Calculated properties

crystal  symmetry  method  remark  bulk modulus B_0 [GPa]
Cu1 Sb1 Te1  Pnma, orthorhombic  PBEsol  -  53
Be3 Cd3 Se2 Te4  P3m1, trigonal  PBEsol  -  49
CdAlPS  R3m  PBEsol  -  74
Fe2 Li1 Si1  Fm-3m, cubic  PBEsol  -  174
Al5 As4 Ga3 P4  R3m, rhombohedral  PET-OMAD-S (machine-learned potential)  -  74
magnesium indium selenide  P-42m, tetragonal  PET-OMAD-S (machine-learned potential)  -  32
Cs1 I3 K2  P-3m1, trigonal  PBEsol  -  11
N6 Nb1 Zr5  P4/mmm, tetragonal  PBEsol  -  277
I6 In1 Na2 Y1  R3, rhombohedral  PET-OMAD-S (machine-learned potential)  -  13
Ca4 Ga3 Li1 N6  Im-3m, cubic  PBEsol  -  68
B1 Ga3 P3 Sb1  P3m1, trigonal  PBEsol  -  80
Ge1 O8 Sb2 Sr1  C2/m, monoclinic  HSE06  -  52
Ag2HgSnSe2S2  C2  PET-OMAD-S+D3(BJ) (machine-learned potential)  -  55
Cu2 Hg1 S1 Si1 Te3  Cm, monoclinic  PBEsol  -  60
Ga1 Pb1 Ti2 Zr2  I4mm, tetragonal  PBEsol  -  109
MgScAlHfN4  P2/m  PBEsol  -  215
Ag2 In1 La1 Si1  I4mm, tetragonal  PET-OMat-S (machine-learned potential)  -  74
Ga1 Mg1 Rh1 Ti1  F-43m, cubic  PBEsol  -  143
Hg3 Pb1 S2 Te2  Amm2, orthorhombic  PET-OMAD-S (machine-learned potential)  -  42
NaICl  P1  r²SCAN  -  13
Cu8 F6 S1  R-3, rhombohedral  PBEsol  -  68
Cd2 S1 Se3 Sn1  Cm, monoclinic  PET-OMat-S (machine-learned potential)  -  23
RbRhSe2  R-3m  PET-OMat-S (machine-learned potential)  -  49
Cr2 Hf6 In3 Nb1  Cmmm, orthorhombic  PBEsol  -  126
Ba2 Ca1 Sr1  Cmm2, orthorhombic  PBEsol  -  11
Cu2 Ir2 Rh1  C2/m, monoclinic  PBEsol  doubtful: it relaxed to a cell whose proportions differ from the given one's by over 8%  268
Ca2 I1 In1 O6  R3, rhombohedral  SevenNet-0 (machine-learned potential)  -  61
Cu1 La1 Zn2  R3m, rhombohedral  PBEsol  -  73
CuPt-ordered Ga2PAs  R3m  PET-OMAD-S (machine-learned potential)  -  71
Ag2AlBSe4  I-4  r²SCAN  -  68
Ir3 Ru1 Sc4  Im-3m, cubic  PET-OMAD-S (machine-learned potential)  -  160
Au3 Y4 Zn1  P4/mmm, tetragonal  PBEsol  -  87